DFT results

Calculations on a surface Al atom (bonded to 5 O; 0.4 Å below the surface's top heavy atom; one of 10 alike) of clean α-Al2O3(1-102) surface with PBEsol ΔSCF on r2SCAN+rVV10 geometries yield an Al 2p3/2 core-level shift with respect to the substrate line of 0.40 eV. With PBEsol on rescaled r2SCAN geometries (VASP), we obtain for Si_Ge at the ISF on the (111) plane in Ge (Fd-3m, no. 227) (q = 0) (remark: not checked against measurements) a segregation energy at the site closest to the fault plane (negative = bound) of 0.001 eV and an E_seg at the most stable site near the fault, negative for binding of -0.006 eV. Calculations on crystalline InGaZnO4 (R3m) containing 7.7×10²⁰ cm⁻³ of substitutional Hf on 6.25% of the In positions (crystal with Ga and Zn in separate layers, periodic array of neutral dopants, at the undoped r2SCAN lattice, site symmetry 3m, no spin-orbit coupling) with TASK on r2SCAN geometries (remark: not checked against measurements; another form is close in energy, and other methods may prefer it) yield an rms electron–impurity matrix element times supercell volume at momentum transfer 0.60 Å⁻¹, 1.09 eV from the band edge of 43 eV Å³. With r2SCAN+rVV10, we obtain for one Ne atom in amorphous ZrO2 (at one cell's bottleneck, centred 1.49 Å from the nearest atom of the undisturbed glass, closest contact Ne to O 2.19 Å, at the transition state) (remark: a learned potential made the glass; bonds of the glass change) an atoms-in-molecules (AIM) charge on neon of -0.07 e, a largest atomic displacement u_max (glass atoms only) of 0.96 angstrom and a glass strain energy of 1.47 eV. Calculations on the reaction 11 NiSi2(s) + NiCp2(g) → 12 NiSi(s) + 10 SiC(s) + 5 H2(g) with rev-vdW-DF2 (remark: this method missed its lab check, putting depositions too far uphill) yield a ΔE_rxn (electronic) of -9.25 eV, a ΔrG at 200 °C, pi = 1 bar for every gas of -11.60 eV, a ΔrG at 300 °C, pi = 1 bar for every gas of -11.86 eV and a ΔrG at 400 °C, pi = 1 bar for every gas of -12.13 eV. Calculations on gaseous Ga(CH3)3 with HSE06-D3(BJ)//r2SCAN+rVV10 (remark: only r2SCAN+rVV10 has a lab check's verdict) yield a dimerization energy per dimer, negative if bound of -0.32 eV. Calculations on an F atom (bonded to Hf of the surface) of reacted XeF2 (split into Xe (with no bond to the surface) and 2 × F (on Hf)) on amorphous HfO2 with 6.7 OH per nm² (coverage 0.84 per nm²) with HSE06 ΔSCF on r2SCAN+rVV10 geometries (remark: its lab check passed, but had no case like this; one small patch, and a learned potential made the glass; other products may be lower) yield a binding energy Eb of the fluorine 1s level with respect to the vacuum level of the surface without adsorbates (calibrated to one measured line) of 687.67 eV. With PBE0-D3(BJ)/SMD//B3LYP-D4, we obtain for the aqueous cleavage of the Si-C bond of Si(OH)3-CH2NH2 (a cluster model of a low-k film, as made or after a plasma) by OH⁻ (microsolvated by 3 extra waters, 1 mol/L etchant, associative route) (remark: this method missed its lab check) a free energy of the pre-reaction complex with respect to the isolated reactants at 25 °C of -15.5 kJ/mol, a Gibbs free energy of the first transition state (Si-O bond formation) relative to the separated reactants at 25 °C of 70.4 kJ/mol, a free energy of the adduct intermediate relative to the isolated reactants at 25 °C of 43.7 kJ/mol, a Gibbs free energy of TS2 (Si–C bond cleavage with H transfer) relative to the separated reactants at 25 °C of 93.5 kJ/mol and a Gibbs energy ΔG of the post-reactive complex relative to the reactants at infinite separation (25 °C) of -122.3 kJ/mol. When Al (Fm-3m) is measured, the work function is 4.28 eV (clean metal electrode). With r2SCAN+rVV10 on rescaled PBEsol geometries, we obtain for the Al(401) surface (Fm-3m, no. 225) (stepped surface with (100) terraces, unreconstructed) (remark: not checked against measurements) a WF of 4.3 eV. Calculations on *CH3NH → *CH3N + *H over W(110) with r2SCAN+rVV10//rev-vdW-DF2 (remark: the same calculation in rev-vdW-DF2 missed its lab check) yield a forward barrier Ea,fwd, referenced to the adsorbed reactant of 0.36 eV. With DFT (r2SCAN), we obtain for Ge-doped Pca21 ZrO2, 12.5% of cation sites, with (100)-layered dopants occupying adjacent cation planes in sequence (Zr28Ge4O64 simulation cell under stress-free conditions, homogeneous 180° switching through the Pbcm structure with oxygen crossing the metal-atom planes) (remark: not checked against measurements) a barrier height for polarization switching of 185.1 meV per formula unit, an energy of the polarization-reversed state with respect to the starting state, for a fixed dopant arrangement of 1.2 meV per formula unit and a spontaneous polarization Ps (half the switched charge along c) of 85.8 μC/cm2. With LAK + Landauer transport, we obtain for the fcc Cu(111) / 3 atomic planes of Ta-terminated WC-type TaN(0001) / fcc Cu(111) junction (listed from the bottom up, matched at 4:3:4 surface cells, strained by up to 0.4%, each crystal's close-packed rows turned from the last one's by 30° then 30°, the two leads twinned) (remark: the same calculation in r2SCAN missed its lab check on sharp joins of pure metals; an idealized interface) an ASR (area-specific resistance) of 2.14 fΩ m², a mean reflection coefficient for electrons of 70.5 % and an area-normalised Landauer conductance, G/A of 0.3298 ×10¹⁵ S/m². Calculations on magnesium diffusion via vacancies in TaSi2 (P6_222, no. 180) (replacing silicon, paired with a vacancy on the Si sublattice, rich limits from elemental solids or vacancy formation energy falling to zero, secondary compounds ignored) with DFT (r2SCAN) (remark: this method missed its lab check; diffusion in real samples may be far faster) yield an activation energy for diffusion including vacancy formation in the tantalum-rich limit of 2.25 eV and an activation energy for diffusion including vacancy formation in the silicon-rich limit of 2.94 eV. Calculations on acetone adsorbed on bare Ru(0001) (coverage 0.99 per nm², intact) with r2SCAN+rVV10 (remark: this method missed its lab check) yield an adsorption energy, defined as E(adsorbate/surface) − E(surface) − E(free adsorbate) of -1.29 eV. Calculations on a C atom (in C5H16NSi, which has no bond to the surface; bonded to 3 H and Si; C-Si 1.85 Å; one of 2 alike) of reacted SiMe3(NMe2) (turned into C5H16NSi (with H from the slab, with no bond to the surface)) on (001)-oriented anatase TiO2 after surface hydroxylation (4.7 × 10¹⁴ terminal OH groups/cm²) (adsorbate coverage of 0.78 per nm²) with PBEsol ΔSCF on r2SCAN+rVV10 geometries (remark: its lab check passed, but had no case like this; the real surface's full reconstruction is left out; other products may be lower) yield a binding energy Eb of the carbon 1s level with respect to the vacuum level of the surface without adsorbates (calibrated to one measured line) of 290.31 eV. With DD-RSH-CAM, we obtain for Ba on Al's site in wurtzite AlN (P63mc) (remark: a further charge may be stable; this method missed its lab check) a maximum stable charge state, q_max of 2 e and a minimum stable charge q_min of -1 e. With r2SCAN-D4//ωB97X-D3(BJ), we obtain for the gas-phase ion-pair formation e⁻ + BMe(OiPr) → BMe⁺ + OiPr⁻ + e⁻ (remark: not checked against measurements) a thermodynamic threshold (T = 0 K) of 11.65 eV. Calculations on a SnS2 bilayer with antiparallel layers shifting laterally from AbC AcB to AbC BaC stacking order (strain: -2% biaxial, stacking order: bottom → top, anions: uppercase) with rev-vdW-DF2 (remark: not checked against measurements; sensitive to the choice of valence shells) yield an Eb of 17.17 meV Å⁻², an activation energy for interlayer sliding of 16.68 meV per unit cell, a sliding barrier per area ΔE/A of 1.484 meV Å⁻² and a theoretical shear strength for interlayer slip of 361 MPa. Calculations on the gas-phase reaction SnCl(OiPr)3 → SnCl(OiPr)2 + OiPr with CCSD(T)//PBE0-D3(BJ) (remark: not checked against measurements) yield a BDE at 298 K of 332.8 kJ/mol. With HSE06 ΔSCF on r2SCAN+rVV10 geometries, we obtain for a C atom (in C2H4O; bonded to 3 H and C) of reacted MeCHO (turned into C3H7O (with CH3 from the slab, on Si)) on CH3-functionalized a-SiO2 with 4.1 Si-CH3 sites per nm² (adsorbate coverage of 0.69 per nm²) (remark: its lab check passed, but had no case like this; one small patch, and a learned potential made the glass; other products may be lower) a binding energy Eb of the carbon 1s level with respect to the vacuum level of the surface without adsorbates (calibrated to one measured line) of 289.61 eV. Calculations on (100)-(2×1) Si0.5Ge0.5 with a single H on each dimer atom, after trading 3.3 H per nm² for Br (surface area of 1.23 nm² per cell) with rev-vdW-DF2//r2SCAN+rVV10 (remark: one random arrangement of the alloy; r2SCAN+rVV10 missed its lab check on level shifts) yield a change in the vacuum level from the unmodified surface, with potentials aligned deep in the slab of 0.55 eV. Calculations on the decomposition of surface-bound Si2H6 to surface-bound SiH3SiH2 and H on Mo(110) with 2.7 coadsorbed N(CH3)2 per nm² (in-plane cell area 1.12 nm²) with harmonic transition-state theory on r2SCAN+rVV10//rev-vdW-DF2 (remark: the same calculation in rev-vdW-DF2 missed its lab check on clean surfaces' barriers; the layer rearranges into a higher form than its reference, and a lower one may exist; an adsorbate has partly split; an adsorbed state may be short-lived; no saddle was found on the path; may be too fast, as any rise to the separated fragments isn't counted; a reactant or product has no intact minimum; further bonds break past the saddle) yield a log10 of the reverse rate constant in s⁻¹ at 300 °C, per site at unit coverages of -21.6. With rev-vdW-DF2, we obtain for Al(Me-amd)I adsorbed on Al/Ni-terminated NiAl(110) (Me-amd: N,N'-dimethylacetamidinate) an internal C-C bond length of the adsorbate of 1.49 angstrom and an adsorbate Al–I bond length of 2.57 angstrom. Calculations on a Ga atom (neighbours O at 1.89, 1.90 and 1.90 Å; H at 1.88 Å; nearest metal Zn at 3.00 Å; 1.66 Å from the defect) with the most spin in its sphere at an O vacancy holding one H (charge 0; as H on metal; the missing O was bonded to 2 Ga and 1 Zn; nearest metals Ga at 1.7 Å, Ga at 2.0 Å, Zn at 2.2 Å, Ga at 3.3 Å and Ga at 3.3 Å) in amorphous mixed oxide of indium, gallium and zinc in the atomic proportions 1:4:1 with DFT (r2SCAN) (remark: a learned potential made the glass; it may ionize in a larger cell; this form is never the stable one in HSE06) yield a Ns↑ − Ns↓ in the atom's PAW sphere of 0.124 electrons, a spin-up minus spin-down p occupancy of the atom's PAW sphere of 0.071 electrons and a d component of the site-projected spin magnetisation (PAW sphere) of 0.004 electrons.